DFT results

At the DFT (r2SCAN) level, monoclinic C₂S₃TeY₆ (C2/m) shows a tellurium 5p band centre (filled states only, Fermi level at zero) of -4.22 eV, an occupation n_3p per S atom of 4.7 and a sulfur 3p band centre (filled states only, Fermi level at zero) of -4.63 eV.
At the r2SCAN+rVV10 level, hexagonal As₄Ba₃Sb₂Sr₃ (P6̄2m) shows a principal EFG component V_zz at the Ba site of -5.31 ×10²¹ V/m², an EFG asymmetry (Ba) of 0.53, an abs(C_Q) for Ba of 30.3 MHz, a maximum barium nuclear quadrupole resonance (NQR) frequency of 15.8 MHz, a principal EFG component V_zz at the Sr site of 1.55 ×10²¹ V/m² and an EFG asymmetry (Sr) of 0.45.
According to DFT (r2SCAN), rhombohedral Cu₄P₁₀Sb (R3m) has a bulk modulus of 82 GPa.
According to DFT (r2SCAN), orthorhombic CeLiS₄Zr (Imma) has an atomic volume of 24.9 Å3/atom.
At the DFT (r2SCAN) level, rhombohedral Hf₄S₈Y (R3̄m) shows a mean Bader charge on yttrium atoms of 1.95 e, a mean Bader charge on hafnium atoms of 2.07 e and a mean Bader charge on sulfur atoms of -1.28 e.
At the r2SCAN+U level, FeW3(PO4)6 (P1) shows a distance to the convex hull of 3 meV/atom and a density of 4.18 g/cc.
According to hybrid DFT (HSE06), triclinic Cs₂Zn₅(HPO₄)₆·4H₂O (P1̄) has a calculated minimum direct band gap of 6.47 eV and a calculated electronic band gap E_g with SOC included of 6.40 eV.
According to DFT (r2SCAN), hexagonal GaHf₃N₂ (P6₃/mmc) has an ε_2^inter(0.5 eV) of 42, an ε_2^inter(0.75 eV) of 56, an ε_2^inter(1 eV) of 35, an ε_2^inter(1.25 eV) of 27, an ε_2^inter(1.5 eV) of 34 and an ε_2^inter(2 eV) of 26.
At the DFT (r2SCAN) level, Ca5AuZn2 (I4/mcm) shows an ε_2^inter(3 eV) of 2.0 and an ε_2^inter(5 eV) of 3.9.
According to r2SCAN+rVV10, Y6Sn2BiTe3 (C2/m) has an occupation n_4d per Y atom of 2.0, an yttrium 4d band centre (filled states only, Fermi level at zero) of -2.81 eV, an occupation n_5s per Sn atom of 1.4, a tin 5s band centre (filled states only, Fermi level at zero) of -7.41 eV, an occupation n_5p per Sn atom of 3.3 and a tin 5p band centre (filled states only, Fermi level at zero) of -1.76 eV.
According to DFT (r2SCAN), tetragonal Ba₂Ga₃MgPd₄ (P4̄m2) has a mean atoms-in-molecules (AIM) basin volume for Ba of 25.5 Å^3, a mean atoms-in-molecules (AIM) basin volume for Mg of 7.5 Å^3, a mean atoms-in-molecules (AIM) basin volume for Pd of 25.8 Å^3 and a mean atoms-in-molecules (AIM) basin volume for Ga of 18.4 Å^3.
At the DFT (r2SCAN) level, cubic Ca₅Ge₆Pd₆ (Im3̄m) shows an ε_1 at 633 nm of 8.4 and a dielectric loss factor ε″ at 633 nm wavelength of 14.
At the r2SCAN+rVV10 level, monoclinic C₂₁H₁₅BrO (Cc) shows a formation energy per atom of -0.02 eV atom⁻¹.
According to r2SCAN+rVV10, monoclinic AsGe₂Te₄ (C2/m) has an optical reflectivity R at 450 nm of 61 %, an optical reflectivity R at 550 nm of 63 %, an optical reflectivity R at 633 nm of 62 % and an optical reflectivity R at 650 nm of 61 %.
According to DFT (r2SCAN), orthorhombic IrRhV (Cmcm) has a formation energy per atom of -0.45 eV atom⁻¹.
According to DFT (r2SCAN), tetragonal Ga₂IrRh (P4/mmm) has an average interband ε₂ between 800 and 2500 nm of 22.